DFT results

| formula | space group | system | method | result |
|---|---|---|---|---|
| product complex of the gas-phase protolysis Ti(N(CH3)2)4 + (CH3)3CNH2 → Ti((CH3)3CNH)(N(CH3)2)3 + HN(CH3)2 | - | singlet | ωB97X-D3(BJ) | Ti-N distance (bond that the reaction breaks) 2.51 Å; Ti-N Mayer bond order (bond that the reaction breaks) 0.23; H-N distance (bond that the reaction breaks) 3.03 Å; H-N Mayer bond order (bond that the reaction breaks) 0.00; Ti-N distance (bond that the reaction forms) 1.92 Å; Ti-N Mayer bond order (bond that the reaction forms) 0.98 |
| copper dialuminide | I4/mcm | Ti_Al-N_i pair, θ phase structure, 96-site supercell | DFT (r2SCAN) | Ti-N distance (in the most stable configuration found) 4.54 Å |